First-principles data

| crystal | symmetry | theory | result |
|---|---|---|---|
| Sr2CaIrO6 (strontium calcium iridium oxide) | P21/c, No. 14 | r2SCAN | average Bader charge of Sr 1.63 e; average Bader charge of Ca 1.56 e; average Bader charge of Ir 2.29 e; average Bader charge of O -1.19 e |
| La-Pd-Ag-In compound La3PdAg2In3 | P-62m, No. 189 | r2SCAN | 5d orbital population per La atom (occupied states) 2.2; barycentre of the filled part of the La 5d band referenced to the Fermi energy -1.97 eV; 4f orbital population per La atom (occupied states) 0.2; barycentre of the filled part of the La 4f band referenced to the Fermi energy -1.44 eV; 4d orbital population per Pd atom (occupied states) 9.2; barycentre of the filled part of the Pd 4d band referenced to the Fermi energy -3.08 eV |
| VCo5Ga2 | I4/mmm | r2SCAN | V 3d contribution to N(E_F) in states per eV per V atom 0.97; Co 3d contribution to N(E_F) in states per eV per Co atom 0.61; Ga 4s contribution to N(E_F) in states per eV per Ga atom 0.023; Ga 4p contribution to N(E_F) in states per eV per Ga atom 0.10 |
| CuZn2WO6 (copper zinc tungsten oxide) | P1, No. 1 | r2SCAN | mean atomic volume 11.0 Å3/atom |